amorphous Ga-Zn-O with Ga:Zn = 1:1, O atom (bonded to 2 Ga and 1 Zn; 3.54 Å from the defect) at an O vacancy with one H 3.9 Å away (charge -1; as H on metal; the missing O was bonded to 3 Ga; the metals nearest to the vacant site are Ga at 1.3 Å, Ga at 1.5 Å, Zn at 1.8 Å, Zn at 3.2 Å and Zn at 3.3 Å) by r²SCAN (remark: not checked against measurements; a learned potential made the glass; metals trap two of the electrons; without the cell's charged background, about 0.2 eV higher per unit of positive charge; with the core hole its sign may differ) → initial-state O 1s binding-energy shift (relative to its element's mean in the defect-free film) -0.20 eV, initial-state O 1s binding-energy shift (relative to the same atom without the defect) -0.12 eV
amorphous In-Ga oxide (In:Ga = 1:1), O atom (bonded to 1 In and 2 Ga; 3.72 Å from the defect) (the lower in shift of 2 such) at interstitial H (charge -1; as a hydroxyl; nearest metals In at 2.4 Å, Ga at 2.6 Å, In at 2.8 Å, Ga at 3.1 Å and Ga at 3.3 Å) by r²SCAN (remark: not checked against measurements; a learned potential made the glass; metals trap two of the electrons, and in HSE06 such forms are almost never as stable as charge +1; without the cell's charged background, about 0.2 eV higher per unit of positive charge; with the core hole its sign may differ) → initial-state O 1s binding-energy shift (relative to its element's mean in the defect-free film) -0.46 eV, initial-state O 1s binding-energy shift (relative to the same atom without the defect) -0.02 eV
amorphous In-Ga-O with In:Ga = 2:1, O atom (bonded to 2 In and 1 Ga; 2.89 Å from the defect) at an O vacancy holding one H (charge +1; as H on metal; the missing O was bonded to 1 In and 2 Ga; nearest metals Ga at 1.8 Å, Ga at 2.0 Å, In at 2.6 Å, In at 3.3 Å and In at 3.3 Å) by r²SCAN (remark: not checked against measurements; a learned potential made the glass; without the cell's charged background, about 0.2 eV higher per unit of positive charge; with the core hole its sign may differ) → initial-state O 1s binding-energy shift (relative to its element's mean in the defect-free film) -0.14 eV, initial-state O 1s binding-energy shift (relative to the same atom without the defect) 0.13 eV
amorphous Ga-Zn oxide (Ga:Zn = 5:1), O atom (bonded to 3 Ga; 3.51 Å from the defect) at interstitial H (charge -1; as H on metal; nearest metals Zn at 1.6 Å, Ga at 1.7 Å, Ga at 3.0 Å, Ga at 3.1 Å and Ga at 3.6 Å) by r²SCAN (remark: not checked against measurements; a learned potential made the glass; usually not the lowest form at this charge; without the cell's charged background, about 0.2 eV higher per unit of positive charge; with the core hole its sign may differ) → initial-state O 1s binding-energy shift (relative to its element's mean in the defect-free film) 0.58 eV, initial-state O 1s binding-energy shift (relative to the same atom without the defect) -0.65 eV
amorphous Ga-Zn oxide (Ga:Zn = 1:2), O atom (bonded to 2 Ga and 1 Zn; 2.80 Å from the defect) at an O vacancy (charge 0; the missing O was bonded to 3 Ga and 1 Zn; nearest metals Ga at 1.6 Å, Ga at 1.7 Å, Ga at 2.1 Å, Zn at 2.4 Å and Ga at 3.1 Å) by r²SCAN (remark: not checked against measurements; a learned potential made the glass; with the core hole its sign may differ) → initial-state O 1s binding-energy shift (relative to its element's mean in the defect-free film) 0.12 eV, initial-state O 1s binding-energy shift (relative to the same atom without the defect) 0.12 eV
amorphous Ga-Zn-O with Ga:Zn = 2:1, O atom (bonded to 3 Ga; 3.24 Å from the defect) at an O vacancy (charge +2; the missing O was bonded to 2 Ga and 1 Zn; nearest metals Zn at 1.9 Å, Ga at 2.5 Å, Ga at 2.8 Å, Ga at 2.8 Å and Ga at 3.2 Å) by r²SCAN (remark: not checked against measurements; a learned potential made the glass; without the cell's charged background, about 0.2 eV higher per unit of positive charge; with the core hole its sign may differ) → initial-state O 1s binding-energy shift (relative to its element's mean in the defect-free film) 0.60 eV, initial-state O 1s binding-energy shift (relative to the same atom without the defect) -0.03 eV
amorphous In-Ga-Zn oxide (In:Ga:Zn = 1:2:1), O atom (bonded to 2 Ga and 1 Zn; to 2 Ga and 2 Zn without the defect; 1.80 Å from the defect) at an O vacancy holding two H (charge +2; as one H on metal and a hydroxyl; the missing O was bonded to 2 Ga and 1 Zn; nearest metals Ga at 1.6 Å, Zn at 2.7 Å, Ga at 2.8 Å, Ga at 2.8 Å and Ga at 3.1 Å) by r²SCAN (remark: not checked against measurements; a learned potential made the glass; without the cell's charged background, about 0.2 eV higher per unit of positive charge; with the core hole its sign may differ) → initial-state O 1s binding-energy shift (relative to its element's mean in the defect-free film) 0.77 eV, initial-state O 1s binding-energy shift (relative to the same atom without the defect) -0.03 eV
a-In–Ga–Zn–O with cation ratio In:Ga:Zn = 1:3:6, O atom (bonded to 1 In, 1 Ga and 2 Zn; 3.69 Å from the defect) at interstitial H (charge +1; as a hydroxyl; nearest metals Ga at 2.4 Å, Ga at 2.5 Å, Zn at 2.6 Å, Zn at 2.7 Å and Ga at 2.9 Å) by r²SCAN (remark: not checked against measurements; a learned potential made the glass; without the cell's charged background, about 0.2 eV higher per unit of positive charge; with the core hole its sign may differ) → initial-state O 1s binding-energy shift (relative to its element's mean in the defect-free film) -0.18 eV, initial-state O 1s binding-energy shift (relative to the same atom without the defect) -0.03 eV
amorphous In-Zn oxide (In:Zn = 1:2), O atom (bonded to 3 In and 1 Zn; to 3 In without the defect; 2.61 Å from the defect) at interstitial H (charge -1; as a hydroxyl; nearest metals Zn at 2.4 Å, Zn at 2.5 Å, In at 2.9 Å, Zn at 3.0 Å and In at 3.1 Å) by r²SCAN (remark: not checked against measurements; a learned potential made the glass; it may ionize in a larger cell; metals trap two of the electrons, and in HSE06 such forms are almost never as stable as charge +1; includes a lasting rearrangement of the glass; without the cell's charged background, about 0.2 eV higher per unit of positive charge; with the core hole its sign may differ) → initial-state O 1s binding-energy shift (relative to its element's mean in the defect-free film) -0.40 eV, initial-state O 1s binding-energy shift (relative to the same atom without the defect) 0.08 eV
a-In–Ga–Zn–O with cation ratio In:Ga:Zn = 3:2:1, O atom (bonded to 1 In and 2 Ga; 2.65 Å from the defect) at an O vacancy holding one H (charge -1; as H on metal; the missing O was bonded to 2 In and 2 Ga; nearest metals Ga at 1.6 Å, Ga at 1.7 Å, In at 2.5 Å, In at 2.9 Å and In at 3.5 Å) by r²SCAN (remark: not checked against measurements; a learned potential made the glass; metals trap two of the electrons, and in HSE06 such forms are almost never as stable as charge +1; includes a lasting rearrangement of the glass; without the cell's charged background, about 0.2 eV higher per unit of positive charge; with the core hole its sign may differ) → initial-state O 1s binding-energy shift (relative to its element's mean in the defect-free film) -0.18 eV, initial-state O 1s binding-energy shift (relative to the same atom without the defect) -0.14 eV
amorphous In-Ga oxide (In:Ga = 1:2), O atom (bonded to 3 Ga; 3.26 Å from the defect) at an O vacancy holding one H (charge +1; as H on metal; the missing O was bonded to 1 In and 2 Ga; nearest metals Ga at 1.7 Å, In at 2.2 Å, Ga at 2.4 Å, In at 3.2 Å and Ga at 3.6 Å) by r²SCAN (remark: not checked against measurements; a learned potential made the glass; without the cell's charged background, about 0.2 eV higher per unit of positive charge; with the core hole its sign may differ) → initial-state O 1s binding-energy shift (relative to its element's mean in the defect-free film) 0.78 eV, initial-state O 1s binding-energy shift (relative to the same atom without the defect) 0.23 eV
a-In–Ga–Zn–O with cation ratio In:Ga:Zn = 3:1:1, O atom (bonded to 2 In and 1 Zn; 3.82 Å from the defect) at an O vacancy (charge 0; the missing O was bonded to 3 In and 1 Zn; nearest metals In at 2.0 Å, In at 2.1 Å, Zn at 2.5 Å, In at 2.7 Å and Zn at 2.9 Å) by r²SCAN (remark: not checked against measurements; a learned potential made the glass; it may ionize in a larger cell; with the core hole its sign may differ) → initial-state O 1s binding-energy shift (relative to its element's mean in the defect-free film) 0.47 eV, initial-state O 1s binding-energy shift (relative to the same atom without the defect) 0.14 eV
amorphous In-Zn-O with In:Zn = 2:1, O atom (bonded to 2 In and 2 Zn; 2.98 Å from the defect) at interstitial H (charge -1; as a hydroxyl; nearest metals Zn at 2.4 Å, In at 2.6 Å, In at 2.7 Å, Zn at 2.8 Å and In at 2.9 Å) by r²SCAN (remark: not checked against measurements; a learned potential made the glass; it may ionize in a larger cell; metals trap two of the electrons, and in HSE06 such forms are almost never as stable as charge +1; includes a lasting rearrangement of the glass; without the cell's charged background, about 0.2 eV higher per unit of positive charge; with the core hole its sign may differ) → initial-state O 1s binding-energy shift (relative to its element's mean in the defect-free film) 0.38 eV, initial-state O 1s binding-energy shift (relative to the same atom without the defect) 0.24 eV
a-In–Ga–Zn–O with cation ratio In:Ga:Zn = 4:1:1, O atom (bonded to 3 In; 2.76 Å from the defect) at an O vacancy (charge +2; the missing O was bonded to 4 In; nearest metals In at 2.2 Å, In at 2.4 Å, In at 2.5 Å, In at 2.7 Å and In at 3.6 Å) by r²SCAN (remark: not checked against measurements; a learned potential made the glass; without the cell's charged background, about 0.2 eV higher per unit of positive charge; with the core hole its sign may differ) → initial-state O 1s binding-energy shift (relative to its element's mean in the defect-free film) 0.00 eV, initial-state O 1s binding-energy shift (relative to the same atom without the defect) 0.41 eV
amorphous In-Ga oxide (In:Ga = 1:5), O atom (bonded to 3 Ga; 3.09 Å from the defect) at an O vacancy (charge +2; the missing O was bonded to 3 Ga; nearest metals Ga at 2.1 Å, Ga at 2.5 Å, Ga at 2.8 Å, Ga at 3.1 Å and Ga at 3.2 Å) by r²SCAN (remark: not checked against measurements; a learned potential made the glass; without the cell's charged background, about 0.2 eV higher per unit of positive charge; with the core hole its sign may differ) → initial-state O 1s binding-energy shift (relative to its element's mean in the defect-free film) 0.12 eV, initial-state O 1s binding-energy shift (relative to the same atom without the defect) 0.24 eV
amorphous Ga-Zn oxide (Ga:Zn = 1:5), O atom (bonded to 1 Ga and 2 Zn; 2.95 Å from the defect) at an O vacancy holding two H (charge +2; as one H on metal and a hydroxyl; the missing O was bonded to 4 Zn; nearest metals Zn at 1.9 Å, Zn at 2.0 Å, Zn at 2.4 Å, Zn at 2.7 Å and Zn at 3.5 Å) by r²SCAN (remark: not checked against measurements; a learned potential made the glass; without the cell's charged background, about 0.2 eV higher per unit of positive charge; with the core hole its sign may differ) → initial-state O 1s binding-energy shift (relative to its element's mean in the defect-free film) 0.01 eV, initial-state O 1s binding-energy shift (relative to the same atom without the defect) 0.23 eV
amorphous In-Ga-Zn oxide (In:Ga:Zn = 2:1:2), O atom (bonded to 3 In and 1 Zn; 3.18 Å from the defect) at an O vacancy holding one H (charge +1; as H on metal; the missing O was bonded to 1 In and 3 Zn; nearest metals Zn at 1.9 Å, Zn at 2.3 Å, Zn at 2.5 Å, In at 2.8 Å and Zn at 3.8 Å) by r²SCAN (remark: not checked against measurements; a learned potential made the glass; without the cell's charged background, about 0.2 eV higher per unit of positive charge; with the core hole its sign may differ) → initial-state O 1s binding-energy shift (relative to its element's mean in the defect-free film) 0.51 eV, initial-state O 1s binding-energy shift (relative to the same atom without the defect) -0.01 eV
a-In–Ga–Zn–O with cation ratio In:Ga:Zn = 1:4:1, O atom (bonded to 1 In and 2 Ga; 3.45 Å from the defect) at an O vacancy holding one H (charge +1; as H on metal; the missing O was bonded to 1 In, 2 Ga and 1 Zn; nearest metals Ga at 1.8 Å, Zn at 2.1 Å, Ga at 2.3 Å, In at 2.4 Å and Ga at 3.5 Å) by r²SCAN (remark: not checked against measurements; a learned potential made the glass; without the cell's charged background, about 0.2 eV higher per unit of positive charge; with the core hole its sign may differ) → initial-state O 1s binding-energy shift (relative to its element's mean in the defect-free film) 0.20 eV, initial-state O 1s binding-energy shift (relative to the same atom without the defect) 0.17 eV
amorphous Ga₂O₃, O atom (bonded to 3 Ga; 3.92 Å from the defect) at an O vacancy holding one H (charge -1; as H on metal; the missing O was bonded to 3 Ga; nearest metals Ga at 1.4 Å, Ga at 1.5 Å, Ga at 2.6 Å, Ga at 2.8 Å and Ga at 3.4 Å) by r²SCAN (remark: not checked against measurements; a learned potential made the glass; the structure isn't a minimum in HSE06; metals trap two of the electrons; without the cell's charged background, about 0.2 eV higher per unit of positive charge; with the core hole its sign may differ) → initial-state O 1s binding-energy shift (relative to its element's mean in the defect-free film) 0.01 eV, initial-state O 1s binding-energy shift (relative to the same atom without the defect) 0.01 eV
amorphous In-Ga oxide (In:Ga = 3:1), O atom (bonded to 3 In; 3.77 Å from the defect) at an O vacancy holding one H (charge +1; as H on metal; the missing O was bonded to 3 In and 1 Ga; nearest metals In at 2.1 Å, In at 2.1 Å, Ga at 2.4 Å, In at 2.6 Å and In at 3.6 Å) by r²SCAN (remark: not checked against measurements; a learned potential made the glass; without the cell's charged background, about 0.2 eV higher per unit of positive charge; with the core hole its sign may differ) → initial-state O 1s binding-energy shift (relative to its element's mean in the defect-free film) -0.14 eV, initial-state O 1s binding-energy shift (relative to the same atom without the defect) -0.03 eV
amorphous In-Zn-O with In:Zn = 1:3, O atom (bonded to 2 In and 1 Zn; 3.48 Å from the defect) at an O vacancy holding one H (charge +1; as H on metal; the missing O was bonded to 3 In and 1 Zn; nearest metals In at 2.0 Å, In at 2.3 Å, Zn at 2.6 Å, In at 2.7 Å and In at 3.6 Å) by r²SCAN (remark: not checked against measurements; a learned potential made the glass; without the cell's charged background, about 0.2 eV higher per unit of positive charge; with the core hole its sign may differ) → initial-state O 1s binding-energy shift (relative to its element's mean in the defect-free film) -0.25 eV, initial-state O 1s binding-energy shift (relative to the same atom without the defect) 0.03 eV
a-In–Ga–Zn–O with cation ratio In:Ga:Zn = 2:3:1, O atom (bonded to 2 Ga and 1 Zn; 2.94 Å from the defect) at an O vacancy holding one H (charge -1; as H on metal; the missing O was bonded to 3 In and 1 Ga; nearest metals Ga at 2.0 Å, In at 2.3 Å, In at 2.3 Å, In at 2.4 Å and Ga at 2.8 Å) by r²SCAN (remark: not checked against measurements; a learned potential made the glass; it may ionize in a larger cell; metals trap two of the electrons, and in HSE06 such forms are almost never as stable as charge +1; includes a lasting rearrangement of the glass; without the cell's charged background, about 0.2 eV higher per unit of positive charge; with the core hole its sign may differ) → initial-state O 1s binding-energy shift (relative to its element's mean in the defect-free film) -0.23 eV, initial-state O 1s binding-energy shift (relative to the same atom without the defect) -0.05 eV
amorphous In-Zn oxide (In:Zn = 1:5), O atom (bonded to 2 In and 2 Zn; 3.00 Å from the defect) at an O vacancy holding one H (charge -1; as H on metal; the missing O was bonded to 2 In and 1 Zn; nearest metals In at 1.7 Å, Zn at 1.8 Å, In at 2.6 Å, Zn at 2.8 Å and In at 3.0 Å) by r²SCAN (remark: not checked against measurements; a learned potential made the glass; it may ionize in a larger cell; metals trap two of the electrons, and in HSE06 such forms are almost never as stable as charge +1; without the cell's charged background, about 0.2 eV higher per unit of positive charge; with the core hole its sign may differ) → initial-state O 1s binding-energy shift (relative to its element's mean in the defect-free film) 0.22 eV, initial-state O 1s binding-energy shift (relative to the same atom without the defect) -0.35 eV
a-In–Ga–Zn–O with cation ratio In:Ga:Zn = 10:1:1, O atom (bonded to 2 In and 1 Ga; 3.10 Å from the defect) at interstitial H (charge -1; as H on metal; nearest metals In at 1.8 Å, Ga at 2.3 Å, In at 2.9 Å, In at 2.9 Å and In at 3.7 Å) by r²SCAN (remark: not checked against measurements; a learned potential made the glass; usually not the lowest form at this charge; without the cell's charged background, about 0.2 eV higher per unit of positive charge; with the core hole its sign may differ) → initial-state O 1s binding-energy shift (relative to its element's mean in the defect-free film) -0.27 eV, initial-state O 1s binding-energy shift (relative to the same atom without the defect) -0.10 eV
a-In–Ga–Zn–O with cation ratio In:Ga:Zn = 1:1:2, O atom (bonded to 3 In and 1 Zn; 2.81 Å from the defect) at an O vacancy (charge +2; the missing O was bonded to 2 In and 2 Zn; nearest metals Zn at 2.3 Å, In at 2.3 Å, In at 2.4 Å, Zn at 2.9 Å and Zn at 3.2 Å) by r²SCAN (remark: not checked against measurements; a learned potential made the glass; includes a lasting rearrangement of the glass; without the cell's charged background, about 0.2 eV higher per unit of positive charge; with the core hole its sign may differ) → initial-state O 1s binding-energy shift (relative to its element's mean in the defect-free film) 0.43 eV, initial-state O 1s binding-energy shift (relative to the same atom without the defect) 0.56 eV
amorphous InGaZnO4, O atom (bonded to 4 Zn; 2.78 Å from the defect) at an O vacancy with one H 4.0 Å away (charge -1; as H on metal; the missing O was bonded to 1 In, 1 Ga and 1 Zn; the metals nearest to the vacant site are Ga at 1.4 Å, In at 1.7 Å, Zn at 2.2 Å, Zn at 3.3 Å and In at 3.5 Å) by r²SCAN (remark: not checked against measurements; a learned potential made the glass; metals trap two of the electrons, and in HSE06 such forms are almost never as stable as charge +1; without the cell's charged background, about 0.2 eV higher per unit of positive charge; with the core hole its sign may differ) → initial-state O 1s binding-energy shift (relative to its element's mean in the defect-free film) 0.19 eV, initial-state O 1s binding-energy shift (relative to the same atom without the defect) 0.00 eV
amorphous In-Ga-Zn oxide (In:Ga:Zn = 5:1:6), O atom (of a hydroxyl; neighbours Zn at 2.03 Å (which has 4 O), In at 2.28 Å (5 O), In at 2.28 Å (5 O); H at 0.986 Å; 0.99 Å from the defect) at an O vacancy holding two H (charge 0; as one H on metal and a hydroxyl; the missing O was bonded to 2 In and 1 Ga; nearest metals Ga at 1.9 Å, In at 2.3 Å, In at 2.5 Å, Zn at 3.2 Å and Zn at 3.8 Å) by r²SCAN (remark: not checked against measurements; a learned potential made the glass; it may ionize in a larger cell; with the core hole its sign may differ) → initial-state O 1s binding-energy shift (relative to its element's mean in the defect-free film) 0.90 eV, initial-state O 1s binding-energy shift (relative to the same atom without the defect) 1.16 eV
amorphous In-Zn-O with In:Zn = 1:1, O atom (bonded to 2 In and 2 Zn; 2.83 Å from the defect) at an O vacancy with one H 4.2 Å away (charge +1; as H on metal; the missing O was bonded to 3 In and 1 Zn; the metals nearest to the vacant site are In at 2.0 Å, In at 2.3 Å, In at 2.5 Å, Zn at 2.6 Å and Zn at 2.6 Å) by r²SCAN (remark: not checked against measurements; a learned potential made the glass; without the cell's charged background, about 0.2 eV higher per unit of positive charge; with the core hole its sign may differ) → initial-state O 1s binding-energy shift (relative to its element's mean in the defect-free film) 0.27 eV, initial-state O 1s binding-energy shift (relative to the same atom without the defect) 0.04 eV